DFT (PBEsol) run on In3Al (No. 221) finished: isotropic aggregate VS = 0.951 km/s, elastic-constant Debye temperature TD = 112.5 K